PET-MAD-S 1.6 (machine-learned potential) predicts that GaIn2Sc3N6 (space group P3m1, trigonal) has an elastic stiffness coefficient c44 of 54.95 GPa, a Poisson's ratio (Voigt–Reuss–Hill average) of 0.337, a polycrystalline P-wave velocity of 6.419 km s⁻¹, a transverse elastic wave velocity in the polycrystal of 3.184 km s⁻¹ and a Debye temperature from elastic constants of 438.6 K.
MACE-MPA-0 (machine-learned potential) gives InYCO (space group R-3m, rhombohedral) an average volume per atom of 16 Å³ per atom.
r²SCAN+D4 predicts that Bi3AlS6 (space group R3m) has a harmonic average of the effective mass of holes over crystal directions of 0.784 m0.
hybrid DFT (HSE06) gives Fr2NaH3 (space group I4/mmm) a calculated direct band gap of 3.481 eV.
DFT-PBEsol predicts that NbRu2In (space group Fm-3m) has an average volume per atom of 16 Å³ per atom.
DFT-PBEsol predicts that ZnLiNaSe2 (space group Cm, monoclinic) has an average volume per atom of 21 Å³ per atom.
MS1 predicts that Hg2SnGeAs4 (space group I-42m) has an average volume per atom of 27 Å³ per atom.
DFT (r2SCAN) gives Ga5NP3As (space group R3m) a calculated E_gap of 0.0 eV.
hybrid DFT (HSE06) gives TiPtTe4 (space group P-3m1) a calculated E_gap of 0.0 eV.
DFT-PBEsol gives Ga2In2P3Sb (space group Cmm2, orthorhombic) an average volume per atom of 25 Å³ per atom.
HSE12 gives rhombohedral Bi (space group R-3m, rhombohedral) (biaxial ε_∥ = +1.6%, (11-20) plane) (remark: without LO-TO splitting) a top zone-centre optical mode of 121 cm-1. Measurements on unstrained Bi (rhombohedral, R-3m) find a highest zone-centre phonon of 90 cm⁻¹ (single crystal, 300 K, Raman scattering).
PET-OMAD-S (machine-learned potential) predicts that In2BiSbSe4 (space group P2/m) (+1.6% biaxial strain in the (001) plane) (remark: without LO-TO splitting) has a top zone-centre optical mode of 147 cm-1.